First-principles data

compound & symmetry & functional & remark & mixing enthalpy with respect to F-43m SiC and F-43m SiGe [meV atom⁻¹] \\
\hline
Si$_{4}$Ge$_{3}$C & P-43m & LAK & doubtful: it includes the strain energy of another functional's geometry & 314.8 \\
Si$_{2}$GeC & P-4m2 & HSE12s & doubtful: the cell and its end members may not have kept one structure & 488.4 \\